Simulation summary

Within SevenNet-l3i5 (machine-learned potential), Rh5CuAl4 (space group P4/mmm) is found to have a Hill-averaged shear modulus G_H of 59.33 GPa, a Hill-averaged Young's modulus of 161.9 GPa, a stiffness matrix element C11 of 249.8 GPa, a stiffness matrix element C12 of 174.9 GPa, a stiffness matrix element C13 of 177.0 GPa and a stiffness matrix element C33 of 237.4 GPa.